Calculated properties

With LC-ωPBE-D3(BJ)/SMD//B3LYP-D4, we obtain for neutral Si–O bond hydrolysis in Si(OSiH3)(OH)2–OSiH3 (SiO2 cluster model) in water (2 further explicit waters, in pure water, associative path) (remark: this method missed its lab check) a Gibbs energy of the reactant complex relative to the separated reactants (25 °C) of 18.3 kJ/mol, a Gibbs energy of the first transition state relative to the separated reactants (Si-O forms, 25 °C) of 63.6 kJ/mol, a Gibbs energy of the first intermediate relative to the separated reactants (adduct, 25 °C) of 60.1 kJ/mol, a Gibbs energy of the second intermediate relative to the separated reactants (adduct, 25 °C) of 91.1 kJ/mol and a Gibbs energy of the product complex relative to the separated reactants (25 °C) of 34.3 kJ/mol. Calculations on Ge–O bond cleavage in Ge(OH)F2-OSiH3 (a cluster model of SiGe oxide) by HCl in aqueous solution (3 further explicit waters, etchant at 1 mol/L, its parts already together, associative path) with ωB97M-V/SMD//B3LYP-D4 (remark: this method missed its lab check) yield a Gibbs energy of the reactant complex relative to the separated reactants (25 °C) of 22.5 kJ/mol, a Gibbs energy of the first transition state relative to the separated reactants (Ge-Cl forms, 25 °C) of 24.9 kJ/mol, a Gibbs energy of the first intermediate relative to the separated reactants (adduct, 25 °C) of -10.5 kJ/mol, a Gibbs energy of the second transition state relative to the separated reactants (Ge-O forms and H transfer, 25 °C) of 9.1 kJ/mol, a Gibbs energy of the second intermediate relative to the separated reactants (adduct, 25 °C) of -22.5 kJ/mol and a Gibbs energy of the third transition state relative to the separated reactants (2 H transfers, 25 °C) of 2.9 kJ/mol. Calculations on Ga–N bond cleavage in Ga(OH)F(H2O)-NHGa(OH)2(H2O) (a cluster model of GaN) by HCl in aqueous solution (3 further explicit waters, etchant at 1 mol/L, its parts already together, a path on which the metal first binds the new group) with ωB97M-V/SMD//B3LYP-D4 (remark: this method missed its lab check; includes the metal's uptake of water; the metal may hold too few waters; forms with a further bridge, which can be much lower, were left out) yield a Gibbs energy of the reactant complex relative to the separated reactants (25 °C) of -40.0 kJ/mol, a Gibbs energy of the first transition state relative to the separated reactants (Ga-Cl forms, 25 °C) of -12.1 kJ/mol, a Gibbs energy of the intermediate relative to the separated reactants (with the bond whole and a new group other than water on the metal, 25 °C) of -44.7 kJ/mol, a Gibbs energy of the second transition state relative to the separated reactants (Ga-N breaks, 25 °C) of 10.6 kJ/mol and a Gibbs energy of the product complex relative to the separated reactants (25 °C) of -57.8 kJ/mol. With ωB97M-V/C-PCM//B3LYP-D4, we obtain for HF2⁻-induced cleavage of the Si-C bond of Si(OH)3-CH2OH in water (cluster model of an as-deposited or plasma-treated low-k film) (3 further explicit waters, etchant at 1 mol/L, associative path) (remark: this method missed its lab check) a Gibbs energy of the reactant complex relative to the separated reactants (25 °C) of 6.6 kJ/mol. With PBE0-D3(BJ)/SMD//B3LYP-D4, we obtain for In–O bond cleavage in InF2(H2O)-OIn(OH)2(H2O) (a cluster model of In2O3) by F⁻ in aqueous solution (3 further explicit waters, etchant at 1 mol/L, a path on which the metal first binds the new group) (remark: this method missed its lab check; includes the metal's uptake of water; the metal may hold too few waters; forms with a further bridge, which can be much lower, were left out) a Gibbs energy of the reactant complex relative to the separated reactants (25 °C) of -47.5 kJ/mol and a Gibbs energy of the product complex relative to the separated reactants (25 °C) of -27.3 kJ/mol. With ωB97M-V/C-PCM//B3LYP-D4, we obtain for Al–N bond cleavage in Al(NH2)2(NH3)-NHAl(NH2)2(NH3) (a cluster model of AlN) by HCl in aqueous solution (3 further explicit waters, etchant at 1 mol/L, its parts already together, direct path with no adduct) (remark: this method missed its lab check; includes the metal's uptake of water; the metal may hold too few waters; forms with a further bridge, which can be much lower, were left out) a Gibbs energy of the reactant complex relative to the separated reactants (25 °C) of -309.7 kJ/mol, a Gibbs energy of the transition state relative to the separated reactants (Al-Cl forms and Al-N breaks, 25 °C) of -203.9 kJ/mol and a Gibbs energy of the product complex relative to the separated reactants (25 °C) of -268.0 kJ/mol. With r2SCAN-D4/SMD//B3LYP-D4, we obtain for the aqueous cleavage of the Si-N bond of Si(OH)3-NHSi(CH3)3 (a cluster model of SiCN) by HF with H3O⁺ (3 further explicit waters, etchant at 1 mol/L, its parts already together, associative path) (remark: this method missed its lab check) a Gibbs energy of the reactant complex relative to the separated reactants (25 °C) of -12.5 kJ/mol, a Gibbs energy of the first transition state relative to the separated reactants (Si-F forms, 25 °C) of 8.2 kJ/mol, a Gibbs energy of the intermediate relative to the separated reactants (adduct, 25 °C) of -38.3 kJ/mol, a Gibbs energy of the second transition state relative to the separated reactants (Si-N breaks, 25 °C) of -9.5 kJ/mol and a Gibbs energy of the product complex relative to the separated reactants (25 °C) of -92.1 kJ/mol. With DLPNO-CCSD(T)/CBS//B3LYP-D4 plus ωB97M-V/SMD solvation, we obtain for the aqueous cleavage of the Si-H bond of SiH(OH)2-H by HF (3 further explicit waters, etchant at 1 mol/L, associative path) (remark: this method missed its lab check) a Gibbs energy of the reactant complex relative to the separated reactants (25 °C) of 21.7 kJ/mol, a Gibbs energy of the first transition state relative to the separated reactants (Si-F forms and 2 H transfers, 25 °C) of 63.3 kJ/mol, a Gibbs energy of the intermediate relative to the separated reactants (adduct, 25 °C) of 51.3 kJ/mol, a Gibbs energy of the second transition state relative to the separated reactants (Si-H breaks and H transfer, 25 °C) of 72.8 kJ/mol and a Gibbs energy of the product complex relative to the separated reactants (25 °C) of -98.2 kJ/mol. Calculations on the aqueous cleavage of the Si-Si bond of SiH(OH)2-SiH3 (a cluster model of silicon) by F⁻ with NH4⁺ (3 further explicit waters, etchant at 1 mol/L, its parts already together, associative path) with r2SCAN-D4/SMD//B3LYP-D4 (remark: this method missed its lab check) yield a Gibbs energy of the reactant complex relative to the separated reactants (25 °C) of 1.1 kJ/mol, a Gibbs energy of the first transition state relative to the separated reactants (Si-F forms, 25 °C) of 35.4 kJ/mol, a Gibbs energy of the first intermediate relative to the separated reactants (adduct, 25 °C) of 24.2 kJ/mol, a Gibbs energy of the second transition state relative to the separated reactants (Si-Si breaks, 25 °C) of 46.8 kJ/mol, a Gibbs energy of the second intermediate relative to the separated reactants (with the bond broken and a new group on the center, 25 °C) of 20.2 kJ/mol and a Gibbs energy of the product complex relative to the separated reactants (25 °C) of -92.1 kJ/mol. Calculations on the aqueous cleavage of the Si-O bond of Si(OH)3-OSO2OH (a cluster model of SiO2 in sulfuric acid) by HO2⁻ (keeping its O-O bond) (3 further explicit waters, etchant at 1 mol/L, associative path) with ωB97M-V/SMD//B3LYP-D4 (remark: this method missed its lab check) yield a Gibbs energy of the reactant complex relative to the separated reactants (25 °C) of -127.7 kJ/mol, a Gibbs energy of the first transition state relative to the separated reactants (Si-O forms, 25 °C) of -90.3 kJ/mol, a Gibbs energy of the first intermediate relative to the separated reactants (adduct, 25 °C) of -94.1 kJ/mol, a Gibbs energy of the second transition state relative to the separated reactants (2 H transfers, 25 °C) of -89.6 kJ/mol, a Gibbs energy of the second intermediate relative to the separated reactants (adduct, 25 °C) of -90.7 kJ/mol and a Gibbs energy of the third transition state relative to the separated reactants (Si-O breaks, 25 °C) of -80.8 kJ/mol. With LC-ωPBE-D3(BJ)/SMD//B3LYP-D4, we obtain for aqueous germanium–germanium bond oxidation in the GeH2(GeH3)–GeH3 cluster model of Ge with HO2⁻ as the oxidant (1 further explicit water, etchant at 1 mol/L, one-step oxidation) (remark: this method missed its lab check; with so few waters the separated reactants lie too high, so the etchant seems too reactive) a Gibbs energy of the reactant complex relative to the separated reactants (25 °C) of 27.6 kJ/mol, a Gibbs energy of the transition state relative to the separated reactants (2 Ge-O bonds form, Ge-Ge breaks and O-O breaks, 25 °C) of 140.8 kJ/mol and a Gibbs energy of the product complex relative to the separated reactants (25 °C) of -316.3 kJ/mol. Calculations on the aqueous cleavage of the Si-C bond of SiF3-CH=CH2 (a cluster model of a low-k film, as made or after a plasma) by OH⁻ (3 further explicit waters, etchant at 1 mol/L, associative path) with LC-ωPBE-D3(BJ)/SMD//B3LYP-D4 (remark: this method missed its lab check) yield a Gibbs energy of the reactant complex relative to the separated reactants (25 °C) of 35.5 kJ/mol, a Gibbs energy of the first intermediate relative to the separated reactants (adduct, 25 °C) of -57.4 kJ/mol, a Gibbs energy of the second transition state relative to the separated reactants (Si-O forms, 25 °C) of -14.1 kJ/mol, a Gibbs energy of the second intermediate relative to the separated reactants (adduct, 25 °C) of -15.5 kJ/mol, a Gibbs energy of the third transition state relative to the separated reactants (Si-C breaks and H transfer, 25 °C) of 72.6 kJ/mol and a Gibbs energy of the product complex relative to the separated reactants (25 °C) of -149.0 kJ/mol.